Calculated properties

a-InZnO (In:Zn = 1:2), 12 O atoms (those within 4 Å of the defect) at an O vacancy holding one H (charge -1; as H on metal; the missing O was bonded to 3 In and 2 Zn; nearest metals In at 1.8 Å, Zn at 2.1 Å, In at 2.3 Å, In at 2.8 Å and Zn at 2.9 Å) by r²SCAN (remark: not checked against measurements; a learned potential made the glass; it may ionize in a larger cell; metals trap two of the electrons, and in HSE06 such forms are almost never as stable as charge +1; without the cell's charged background, about 0.2 eV higher per unit of positive charge) → mean O 1s binding energy shift in the initial-state approximation, relative to the same atoms without the defect 0.13 eV